Computed values

hydroxylated α-cristobalite SiO2(101) (4.9 single silanols/nm²), reaction aniline → NHPh* + H* (by N-H scission, opening one of the surface's Si-O bonds), 1.63 nm² cell / ωB97M-V//r2SCAN+rVV10 (remark: r2SCAN+rVV10 missed its lab check on barriers) / energy barrier with respect to the adsorbed state: 2.17 eV / ΔETS (vs. separated reactants): 1.32 eV
Si(111) with one F on each top Si atom, etch step (*Si)3SiF + H2O(g) + H2O(g) → (*Si)3Si(OH) + HF(g) + H2O(g) (H2O replacing F, with a second H2O as the proton's relay), 1.15 nm² cell / rev-vdW-DF2//r2SCAN+rVV10 (remark: r2SCAN+rVV10 missed its lab check on barriers) / reaction barrier with respect to the adsorbed reactant: 0.31 eV / apparent activation barrier relative to the separated reactants: -0.43 eV / backward barrier from the adsorbed product state: 0.12 eV / highest overall barrier between any state and a later state, with the desorption step counted: 0.99 eV